Computed values

Crystal; System; Functional; Remark; Result
(111)-oriented TiN with O on every N site of the next growth layer and H attached to one of every three such O atoms; "surface O atom (bonded to 3 Ti; accepting an H bond from N; 0.1 Å below the adsorbate-free surface's top heavy atom) beside reacted N2H4 (turned into H5N2 (with H from the slab, with no bond to the surface)), surface coverage 1.08 nm⁻²"; r2SCAN+rVV10; "an idealized termination; other products may be lower"; "distance from O to its nearest bonded Ti neighbour 2.00 Å; max. O-Ti bond distance 2.05 Å; r(H···A) as hydrogen-bond acceptor from N–H 1.61 Å"
hydroxylated anatase TiO2(001) surface (4.7 terminal OH/nm²); "surface O atom (bonded to 2 Ti, and to Ti of the adsorbate; 1.0 Å below the adsorbate-free surface's top heavy atom) beside the adsorbed product of the step O-TiCl3* + H2O → O-TiCl2(OH)* + HCl (earlier: TiCl4 binds at O-H and loses Cl as HCl), surface coverage 0.78 nm⁻²"; r2SCAN+rVV10; "the real surface's full reconstruction is left out; the product may have lower forms"; "distance from O to its nearest bonded Ti neighbour 2.17 Å; max. O-Ti bond distance 2.24 Å; length of the O-Ti bond to the adsorbed species 1.80 Å"